Calculations on LiSbS2 in Pnma with r2SCAN+D3(BJ)-ATM yield a formation energy of -0.86 eV atom⁻¹.

Calculations on BaMg4Sn2Si in P4/mmm with r2SCAN+SOC yield a formation energy of -0.41 eV atom⁻¹.

With LDA, we obtain for Na3LiSn2O6 in P1 a formation energy of -1.93 eV atom⁻¹.

Calculations on HfVP in P-62m with LDA (remark: doubtful: it includes the strain energy of another functional's geometry) yield a formation energy of -1.09 eV atom⁻¹.

With LDA, we obtain for Ag3Mg2BiO6 in C2/m a formation energy of -1.33 eV atom⁻¹.

Calculations on Ti3SnH in Pm-3m with GGA-PBEsol yield a formation energy of -0.48 eV atom⁻¹.

With revTPSS, we obtain for Mg3ZnO4 in P-6m2 a formation energy of -2.37 eV atom⁻¹.

With r2SCAN+SOC, we obtain for Sc2ZrAlC in P4/mmm a formation energy of -0.72 eV atom⁻¹.